MgHg₃Zn₂S₆ [P3m1, trigonal] / PET-MAD-S 1.6 (machine-learned potential) / K0 61 GPa